First-principles data

Crystal	Case	Method	Remark	Log10 of the reaction probability per collision from the gas (300 °C, if the layer doesn't block it)
reaction Ti(N(CH3)2)2Cl2* → Ti(CH3NCH2)(N(CH3)2)Cl2* + H* on Al-terminated Al3Ti(110) precovered with 5.0 C2H5 per nm²	in-plane cell area 1.4 nm²	harmonic transition-state theory on RPBE//rev-vdW-DF2	the barrier may be too high, as the path starts above the reactants' lowest state; the program warned about an electronic state; the layer rearranges into a higher form than its reference, and a lower one may exist; may be too fast, as any rise to the separated fragments isn't counted	-30.3